First-principles data

r²SCAN+SOC predicts that LaRhPF (P4/nmm) has a density of states within about 0.2 eV of the Fermi level of 0.365 states/eV per atom.